Q: What does r²SCAN+U with independent particles and HSE06's gap, at 496 nm give for orthorhombic BFO (gap: HSE06, wavelength: 496, thickness: 200)?
A: The refractive index n at 496 nm (below the direct band gap) is 2.85 and the Δn at 496 nm (for hν < direct E_g) is 0.042.